Relaxed structures from a DFT study of a vacancy of La in LaAlO3 (R-3c)

They can include metastable forms and reference structures, such as a clean host or a free molecule. Learned potentials proposed many of the starting structures, and made any amorphous part.

A periodic cell (Al32La31O96, net moment 3 μB), relaxed in HSE06:
159
Lattice="0 0 -13.1112 0 -12.3987 4.3704 -10.7376 6.1994 4.3704" pbc="T T T"
Al -2.668 -1.598 -10.897
Al -5.366 3.09 -10.921
O -2.891 0.021 -9.887
O -1.232 -7.152 -9.837
O -0.203 -4.647 -9.831
O -1.223 -2.144 -9.838
O -6.61 2.151 -9.832
O -3.881 -2.43 -9.748
Al -2.706 1.552 -8.758
O -2.505 -6.186 -7.664
O -1.438 0.618 -7.668
O -4.127 0.93 -7.663
O -7.869 3.103 -7.65
La -2.649 -10.783 -7.649
O -1.426 -8.663 -7.648
La -5.363 -6.175 -7.639
La 0 -6.194 -7.649
O -4.113 -4.017 -7.634
O -6.796 -3.726 -7.635
O -1.431 -3.696 -7.65
La -8.039 -1.564 -7.639
La -2.707 -1.552 -7.639
O -5.203 -1.547 -7.636
O -6.821 0.615 -7.648
La -10.72 3.103 -7.649
La -5.373 3.102 -7.649
O -9.515 5.261 -7.644
Al -2.682 -4.639 -6.562
Al -5.378 0.002 -6.562
Al -8.057 4.65 -6.555
La -0.009 -12.383 -5.464
O -1.257 -10.221 -5.464
O -3.927 -9.886 -5.468
O -5.556 -7.752 -5.457
La -8.051 -7.74 -5.464
La -2.694 -7.732 -5.464
O -0.212 -7.741 -5.46
O -3.934 -5.584 -5.464
O -6.624 -5.271 -5.465
O -1.245 -5.263 -5.472
La -10.721 -3.097 -5.464
O -8.24 -3.098 -5.463
La -5.37 -3.097 -5.464
O -2.859 -3.098 -5.463
La -0.008 -3.097 -5.464
O -6.624 -0.924 -5.464
O -1.245 -0.932 -5.458
O -9.307 -0.609 -5.459
O -3.934 -0.612 -5.465
La -8.05 1.546 -5.464
La -2.694 1.537 -5.464
O -5.556 1.557 -5.469
O -9.293 3.699 -5.464
Al -5.378 -6.196 -4.367
Al -2.682 -1.555 -4.367
Al -8.049 -1.54 -4.367
Al -10.735 3.103 -4.373
O -2.522 -9.296 -3.28
La -0.074 -9.297 -3.279
O -4.127 -7.123 -3.264
O -6.821 -6.808 -3.279
O -1.437 -6.811 -3.259
O -10.553 -4.645 -3.26
La -8.039 -4.63 -3.289
O -5.202 -4.646 -3.294
La -2.707 -4.642 -3.289
O -6.796 -2.467 -3.292
O -1.431 -2.497 -3.278
O -9.479 -2.16 -3.265
O -4.112 -2.176 -3.293
O -7.859 0.016 -3.28
La -5.363 -0.019 -3.289
O -2.505 -0.006 -3.266
La 0 0 -3.279
O -9.49 2.168 -3.278
O -4.12 2.167 -3.258
O -6.797 2.514 -3.275
La -8.064 4.636 -3.279
O -10.536 4.672 -3.284
Al -2.706 -7.746 -2.171
Al -10.728 -3.08 -2.171
Al -2.676 1.535 -2.171
Al -8.055 1.556 -2.184
Al -5.37 -3.097 -2.132
O -6.691 -4.053 -1.18
O -3.882 -3.765 -1.181
O -5.534 -1.476 -1.178
O -0.212 -10.853 -1.095
O -3.927 -8.708 -1.091
O -1.257 -8.373 -1.095
O -6.61 -8.346 -1.097
O -8.269 -6.212 -1.091
La -0.009 -6.211 -1.094
La -5.387 -6.144 -1.095
O -1.223 -4.052 -1.092
La -8 -1.558 -1.095
La -2.722 -1.588 -1.094
O -0.203 -1.548 -1.095
O -9.294 0.601 -1.096
O -6.616 0.97 -1.093
O -8.259 3.102 -1.093
O -2.891 -6.216 -1.039
O -9.309 -3.685 -1.041
O -3.908 0.609 -1.041
Al -5.367 -9.284 -0.007
Al -8.019 -4.688 -0.031
Al -2.668 -4.596 -0.031
Al -10.729 -0.007 -0.007
Al -5.423 -0.007 -0.031
Al -0.014 -0.001 -0.007
Al -8.055 4.648 -0.003
O -1.426 -9.929 1.091
La -2.649 -7.81 1.092
O -5.146 -7.702 1.073
O -6.828 -5.62 1.093
O -1.494 -5.593 1.11
O -4.12 -5.262 1.091
O -9.472 -5.205 1.108
O -7.871 -3.096 1.09
O -2.456 -3.096 1.09
O -9.472 -0.989 1.075
O -4.12 -0.93 1.093
O -6.828 -0.572 1.091
O -1.493 -0.599 1.074
O -10.536 1.534 1.095
O -5.145 1.509 1.108
La -8.064 1.569 1.092
O -6.797 3.692 1.089
O -9.49 4.038 1.091
Al -10.729 -6.188 2.19
Al -5.423 -6.187 2.215
Al -0.014 -6.193 2.19
Al -8.019 -1.506 2.214
Al -10.735 3.101 2.186
O -3.908 -6.804 3.222
O -9.31 -2.51 3.224
O -1.232 -11.442 3.278
La -5.354 -9.297 3.277
O -2.857 -9.297 3.278
O -6.616 -7.166 3.275
O -9.294 -6.797 3.278
La -8.001 -4.636 3.277
La -2.722 -4.606 3.278
La -5.388 -0.05 3.278
O -8.269 0.016 3.276
O -9.293 2.505 3.276
O -5.535 -4.72 3.363
O -6.692 -2.144 3.361
Al -5.37 -3.097 4.315
Al -2.676 -7.729 4.354
Al -10.728 -3.114 4.354
Al -8.057 1.555 4.367
O -4.12 -8.36 5.441
O -9.479 -4.033 5.45
O -10.554 -1.547 5.441
O -7.859 -6.208 5.461
O -9.516 0.945 5.458
Al -8.05 -4.654 6.55
O -9.307 -5.587 7.641

A periodic cell (Al32La31O96, net moment 3 μB), relaxed in HSE06:
159
Lattice="0 0 -13.1112 0 -12.3987 4.3704 -10.7376 6.1994 4.3704" pbc="T T T"
O -0.174 -4.65 -9.833
O -1.249 -2.164 -9.835
O -2.871 0.005 -9.84
La -0.009 -0.015 -9.834
Al -5.365 -3.092 -8.736
La -5.354 -6.183 -7.659
O -2.517 -6.199 -7.663
La -0.022 -6.194 -7.659
O -4.111 -4.02 -7.662
O -1.428 -3.729 -7.663
La -2.678 -1.571 -7.659
O -7.851 3.119 -7.653
O -9.49 5.264 -7.668
O -1.442 -8.676 -7.634
O -6.794 -3.713 -7.635
O -5.174 -1.537 -7.649
O -6.805 0.615 -7.648
O -1.435 0.615 -7.628
O -9.484 0.95 -7.649
O -4.113 0.961 -7.645
La -5.379 3.084 -7.649
Al -5.37 0.004 -6.554
Al -0.021 -9.298 -6.54
Al -8.043 -4.632 -6.54
Al -2.685 -4.65 -6.501
O -1.242 -10.26 -5.46
O -3.925 -9.898 -5.467
O -5.584 -7.763 -5.461
La -2.702 -7.697 -5.464
O -4.007 -5.605 -5.549
O -1.197 -5.317 -5.55
O -8.265 -3.094 -5.461
La -5.315 -3.111 -5.464
La -0.037 -3.14 -5.464
O -2.85 -3.028 -5.548
O -6.609 -0.951 -5.465
O -9.297 -0.616 -5.471
O -3.931 -0.581 -5.463
La -8.061 1.55 -5.463
O -5.574 1.55 -5.463
O -9.298 3.715 -5.456
O -0.206 -7.768 -5.41
O -6.624 -5.237 -5.41
O -1.223 -0.943 -5.41
Al -2.682 -10.836 -4.377
Al -5.334 -6.24 -4.401
Al -8.045 -1.559 -4.377
Al -2.738 -1.56 -4.401
Al -10.734 3.092 -4.366
Al -5.37 3.096 -4.373
O -2.461 -9.255 -3.296
O -4.143 -7.173 -3.277
O -6.787 -6.758 -3.262
O -1.435 -6.815 -3.279
O -10.575 -4.649 -3.278
La -8.127 -4.65 -3.278
O -5.187 -4.648 -3.279
O -6.787 -2.542 -3.294
O -1.435 -2.483 -3.277
O -9.49 -2.164 -3.259
O -4.143 -2.124 -3.279
O -7.851 -0.019 -3.274
La -5.379 0.017 -3.278
O -2.46 -0.044 -3.261
O -9.484 2.15 -3.277
O -4.113 2.139 -3.282
O -6.805 2.485 -3.279
O -10.558 4.64 -3.265
La -8.052 4.647 -3.278
Al -8.044 -7.74 -2.18
Al -2.738 -7.739 -2.155
Al -5.334 -3.059 -2.155
Al -8.05 1.549 -2.183
Al -2.682 1.537 -2.18
Al -10.729 6.182 -2.17
La -2.669 -10.849 -1.093
O -0.172 -10.849 -1.093
O -3.931 -8.717 -1.094
O -1.223 -8.356 -1.147
O -6.609 -8.348 -1.091
O -8.264 -6.205 -1.096
La -5.316 -6.188 -1.092
La -0.037 -6.158 -1.092
O -6.625 -4.062 -1.145
O -9.31 -3.726 -1.094
La -8.062 -1.564 -1.093
La -2.703 -1.602 -1.092
O -5.584 -1.536 -1.095
O -0.206 -1.531 -1.146
O -9.275 0.595 -1.09
O -3.925 0.599 -1.09
O -6.608 0.953 -1.094
O -8.256 3.099 -1.095
O -2.85 -6.272 -1.007
O -1.196 -3.982 -1.006
O -4.007 -3.696 -1.009
Al -2.685 -4.649 -0.055
Al -8.043 -4.666 -0.016
Al -5.372 0.003 -0.002
Al -0.021 0 -0.016
Al -10.72 0.051 -0.031
Al -8.066 4.646 -0.006
O -1.435 -9.913 1.071
O -5.175 -7.761 1.092
La -2.679 -7.728 1.103
O -6.795 -5.586 1.08
O -1.428 -5.569 1.108
O -9.479 -5.283 1.091
O -4.112 -5.279 1.106
La -10.701 -3.163 1.092
O -7.87 -3.101 1.072
La -5.355 -3.116 1.103
O -2.518 -3.1 1.106
La -0.023 -3.105 1.103
O -9.547 -0.947 1.11
O -4.136 -0.938 1.093
O -6.831 -0.608 1.087
O -1.443 -0.623 1.078
O -10.509 1.55 1.092
La -8.035 1.55 1.092
O -5.185 1.55 1.092
La -2.688 1.55 1.092
O -6.831 3.708 1.097
O -9.546 4.048 1.075
Al -5.365 -6.206 2.18
Al -2.694 -1.55 2.18
Al -8.067 -1.546 2.191
Al -10.72 3.049 2.215
Al -5.372 3.097 2.187
O -1.242 -11.438 3.274
La -5.366 -9.293 3.278
O -2.871 -9.304 3.284
La -0.009 -9.284 3.278
O -6.622 -7.139 3.272
O -1.249 -7.136 3.278
O -9.284 -6.795 3.279
O -3.939 -6.823 3.277
La -8.036 -4.649 3.277
O -5.555 -4.65 3.278
La -2.685 -4.649 3.278
O -9.285 -2.504 3.276
O -3.939 -2.476 3.278
O -6.622 -2.161 3.283
O -8.256 0 3.28
La -5.366 -0.006 3.277
O -6.608 2.147 3.278
O -9.275 2.504 3.275
Al -2.693 -7.749 4.375
Al -10.729 -3.082 4.355
Al -8.05 1.551 4.368
O -10.558 -1.54 5.449
O -4.136 -8.361 5.462
O -7.869 -6.198 5.483
La -10.701 -6.136 5.462
O -9.479 -4.016 5.464
La -8.052 -1.547 5.463
Al -10.735 0.008 6.551
La -8.061 -7.735 7.648
O -9.309 -5.574 7.648

A periodic cell (Al32La31O96, charge -1, net moment 2 μB), relaxed in HSE06:
159
Lattice="0 0 -13.1112 0 -12.3987 4.3704 -10.7376 6.1994 4.3704" pbc="T T T"
Al -5.367 3.099 -10.922
O -0.19 -4.627 -9.862
O -2.871 0.034 -9.882
O -1.265 -2.143 -9.801
La -0.014 0.002 -9.815
Al -2.695 -7.75 -8.733
Al -5.37 -3.099 -8.735
O -1.429 -8.705 -7.672
O -4.095 -4.043 -7.698
O -1.418 -3.743 -7.661
La -2.684 -1.574 -7.656
O -6.804 0.585 -7.671
O -1.436 0.571 -7.653
O -4.127 0.902 -7.673
O -9.468 5.247 -7.703
La -2.683 -10.844 -7.641
O -2.509 -6.222 -7.635
La -0.019 -6.204 -7.637
O -6.779 -3.75 -7.64
O -5.179 -1.577 -7.607
O -9.472 0.941 -7.641
O -7.833 3.101 -7.626
La -5.354 3.082 -7.648
Al -5.373 -0.003 -6.556
Al -0.012 -9.297 -6.549
Al -2.687 -4.651 -6.505
Al -8.043 -4.635 -6.546
O -4.026 -5.581 -5.552
O -2.868 -3.015 -5.571
O -5.603 -7.744 -5.488
O -0.157 -7.735 -5.512
O -1.217 -5.31 -5.536
La -0.035 -3.166 -5.464
O -8.259 -3.068 -5.51
La -5.326 -3.114 -5.461
La -8.063 1.553 -5.471
O -5.573 1.575 -5.501
O -9.314 3.732 -5.464
O -1.249 -10.215 -5.435
O -3.933 -9.872 -5.44
La -2.662 -7.658 -5.401
O -6.645 -5.227 -5.383
O -6.616 -0.92 -5.45
O -1.224 -0.943 -5.4
O -9.304 -0.592 -5.446
O -3.938 -0.561 -5.439
Al -2.691 -10.842 -4.371
Al -5.338 -6.241 -4.404
Al -0.046 -6.178 -4.354
Al -8.045 -1.561 -4.38
Al -2.74 -1.557 -4.402
Al -10.736 3.094 -4.367
Al -5.37 3.101 -4.375
La -0.019 -9.269 -3.278
O -4.128 -7.188 -3.318
O -1.335 -6.991 -3.28
O -6.77 -6.772 -3.251
O -5.175 -4.665 -3.259
La -8.124 -4.648 -3.27
O -6.773 -2.562 -3.326
O -1.429 -2.503 -3.297
O -9.472 -2.211 -3.296
O -4.138 -2.136 -3.28
La -5.38 0.016 -3.278
O -9.469 2.136 -3.312
O -4.091 2.128 -3.319
O -6.788 2.452 -3.28
La -8.052 4.644 -3.278
O -2.518 -9.349 -3.224
O -10.573 -4.681 -3.233
O -2.453 -0.067 -3.228
O -7.855 -0.046 -3.235
O -10.541 4.621 -3.238
Al -8.045 -7.739 -2.18
Al -2.682 -7.7 -2.202
Al -5.337 -3.057 -2.155
Al -2.681 1.536 -2.176
Al -8.057 1.55 -2.181
Al -10.73 6.19 -2.173
La -0.092 -6.175 -1.155
O -6.624 -4.061 -1.153
O -0.205 -1.509 -1.175
La -2.678 -10.813 -1.104
O -0.194 -10.837 -1.113
O -3.961 -8.663 -1.098
O -6.634 -8.331 -1.053
O -8.285 -6.186 -1.121
La -5.296 -6.204 -1.093
O -9.309 -3.701 -1.074
La -2.695 -1.595 -1.095
La -8.09 -1.538 -1.082
O -5.598 -1.52 -1.119
O -9.308 0.648 -1.085
O -3.948 0.62 -1.103
O -6.631 0.964 -1.057
O -8.259 3.13 -1.134
O -1.276 -8.382 -1.047
O -2.847 -6.251 -1.021
O -1.208 -3.954 -1.002
O -4.009 -3.674 -0.987
Al -2.684 -4.649 -0.051
Al -8.051 -4.662 -0.013
Al -5.366 0.001 0
Al -0.02 -0.003 -0.01
Al -8.068 4.646 -0.006
O -9.439 -0.947 1.039
O -1.407 -9.953 1.107
O -5.173 -7.782 1.128
La -2.674 -7.737 1.081
O -6.789 -5.611 1.054
O -1.415 -5.59 1.08
O -9.479 -5.285 1.091
O -4.107 -5.296 1.102
O -7.834 -3.123 1.099
La -5.351 -3.114 1.099
O -2.509 -3.127 1.143
La -0.017 -3.112 1.104
O -4.103 -0.955 1.053
O -1.421 -0.656 1.079
O -6.776 -0.627 1.113
O -10.505 1.528 1.134
La -8.048 1.526 1.092
O -5.163 1.533 1.117
O -6.826 3.682 1.072
O -9.546 4.024 1.062
Al -5.367 -6.205 2.181
Al -8.058 -1.542 2.185
Al -2.687 -1.55 2.178
Al -10.719 3.051 2.218
O -5.565 -4.626 3.243
O -1.267 -11.43 3.322
La -5.369 -9.29 3.285
O -2.888 -9.287 3.258
La -0.012 -9.282 3.277
O -6.628 -7.116 3.282
O -1.259 -7.119 3.279
O -9.291 -6.767 3.304
O -3.951 -6.798 3.304
La -2.684 -4.652 3.277
La -8.05 -4.638 3.259
O -9.32 -2.476 3.253
O -3.958 -2.443 3.279
O -6.647 -2.147 3.323
O -8.275 0.02 3.252
La -5.368 -0.004 3.277
O -6.614 2.156 3.279
O -9.283 2.53 3.301
Al -10.736 -3.09 4.363
Al -8.056 1.547 4.366
O -9.455 -4.035 5.42
O -4.137 -8.378 5.451
O -7.867 -6.228 5.518
La -5.352 -6.192 5.451
La -10.706 -6.139 5.455
O -10.542 -1.568 5.488
La -8.061 -1.551 5.455
Al -10.734 0.007 6.547
La -8.064 -7.733 7.648
O -9.33 -5.539 7.65

A periodic cell (Al32La31O96, charge -3), relaxed in HSE06:
159
Lattice="0 0 -13.1112 0 -12.3987 4.3704 -10.7376 6.1994 4.3704" pbc="T T T"
O -1.436 -0.608 -12.016
O -0.18 -4.653 -9.831
O -1.243 -2.156 -9.836
O -2.879 0.008 -9.846
Al -2.686 -7.752 -8.732
Al -5.37 -3.1 -8.732
Al 0 -3.101 -8.732
O -2.505 -6.197 -7.671
O -4.118 -4.032 -7.665
O -1.436 -3.718 -7.668
O -5.178 -1.548 -7.655
O -1.439 0.612 -7.657
O -4.133 0.931 -7.656
La -2.678 -10.85 -7.648
O -1.436 -8.69 -7.649
La -5.361 -6.193 -7.634
La -0.011 -6.196 -7.634
La -2.684 -1.562 -7.633
O -6.816 0.597 -7.646
O -9.493 0.943 -7.645
O -7.868 3.088 -7.644
O -9.491 5.261 -7.635
Al -5.355 -9.295 -6.551
Al -0.001 -9.299 -6.558
Al -5.372 -0.016 -6.551
Al -0.002 -0.002 -6.558
Al -2.685 -4.651 -6.513
O -4.006 -5.599 -5.56
O -1.204 -5.324 -5.562
O -2.843 -3.034 -5.559
O -1.241 -10.244 -5.461
O -3.922 -9.898 -5.464
O -5.565 -7.761 -5.456
O -0.164 -7.76 -5.477
O -6.635 -5.281 -5.482
O -8.249 -3.107 -5.459
O -6.608 -0.957 -5.462
O -1.253 -0.916 -5.48
O -9.288 -0.615 -5.48
O -3.936 -0.603 -5.461
La -8.062 1.548 -5.463
O -5.573 1.547 -5.461
La -2.683 1.548 -5.464
La -2.678 -7.658 -5.394
La -5.292 -3.154 -5.395
La -0.085 -3.142 -5.394
O -9.288 3.709 -5.449
Al -2.688 -10.842 -4.374
Al -5.336 -6.173 -4.358
Al -0.041 -6.185 -4.358
Al -8.046 -1.553 -4.374
Al -2.679 -1.594 -4.358
La -5.367 -9.296 -3.278
O -2.517 -9.32 -3.267
La -0.022 -9.263 -3.278
O -4.145 -7.176 -3.276
O -1.353 -6.959 -3.278
O -6.816 -6.837 -3.292
La -8.012 -4.65 -3.278
O -10.556 -4.649 -3.281
O -5.353 -4.649 -3.28
O -6.816 -2.461 -3.263
O -1.352 -2.339 -3.276
O -9.491 -2.161 -3.289
O -4.145 -2.123 -3.278
O -7.868 0.013 -3.288
La -5.368 -0.005 -3.278
O -2.517 0.022 -3.295
La -0.023 -0.038 -3.278
O -9.493 2.158 -3.279
O -4.133 2.17 -3.268
O -6.816 2.504 -3.278
O -10.549 4.654 -3.284
Al -8.046 -7.749 -2.182
Al -2.679 -7.707 -2.199
Al -5.336 -3.128 -2.199
Al -0.041 -3.117 -2.198
Al -2.688 1.54 -2.182
Al -8.066 1.559 -2.181
La -0.085 -6.16 -1.162
La -5.292 -6.148 -1.162
La -2.678 -1.645 -1.162
O -0.189 -10.852 -1.09
O -3.936 -8.701 -1.097
O -1.253 -8.388 -1.079
O -6.608 -8.348 -1.097
La -10.735 -6.196 -1.093
O -8.249 -6.199 -1.092
O -6.636 -4.024 -1.077
O -9.301 -3.715 -1.096
La -8.055 -1.553 -1.093
O -5.566 -1.544 -1.095
O -0.164 -1.545 -1.074
O -9.289 0.607 -1.088
O -3.922 0.593 -1.095
O -6.609 0.949 -1.095
O -8.26 3.098 -1.089
O -2.843 -6.27 -0.995
O -1.204 -3.981 -0.996
O -4.007 -3.705 -0.998
Al -5.372 -9.285 -0.005
Al -0.003 -9.3 0.002
Al -2.685 -4.651 -0.044
Al -8.053 -4.65 0.002
Al -5.355 -0.007 -0.005
Al -0.001 -0.003 0.002
Al -8.06 4.642 -0.004
O -1.439 -9.91 1.103
La -8.058 -7.744 1.092
O -5.178 -7.749 1.093
La -2.684 -7.739 1.078
O -6.812 -5.587 1.099
O -1.436 -5.58 1.114
O -9.489 -5.264 1.093
O -4.117 -5.266 1.112
O -7.867 -3.098 1.1
La -5.36 -3.108 1.077
O -2.504 -3.101 1.109
La -0.012 -3.105 1.078
O -9.464 -0.932 1.082
O -4.126 -0.941 1.098
O -6.796 -0.606 1.099
La -8.059 1.549 1.092
O -10.506 1.55 1.09
O -5.164 1.55 1.09
O -6.795 3.707 1.087
O -9.464 4.032 1.106
Al -5.37 -6.202 2.176
Al 0 -6.201 2.176
Al -8.06 -1.545 2.188
Al -2.686 -1.55 2.176
O -1.24 -11.459 3.272
La -5.365 -9.293 3.278
O -2.878 -9.314 3.294
O -6.624 -7.151 3.263
O -1.243 -7.149 3.277
O -9.301 -6.805 3.277
O -3.936 -6.822 3.275
La -8.06 -4.651 3.277
O -5.566 -4.653 3.28
La -2.685 -4.651 3.277
O -9.301 -2.5 3.275
O -3.936 -2.484 3.278
O -6.623 -2.154 3.288
O -8.26 -0.004 3.279
La -5.365 -0.009 3.277
O -6.609 2.145 3.277
O -9.289 2.487 3.27
La -8.055 4.65 3.278
Al -8.066 1.539 4.366
O -7.866 -6.2 5.45
O -4.125 -8.357 5.46
O -9.49 -4.034 5.465
O -6.812 -3.711 5.459
O -10.549 -1.553 5.464
La -8.058 -1.557 5.462
Al -8.053 -4.652 6.553
O -9.301 -5.59 7.648
La -10.735 -3.107 7.648
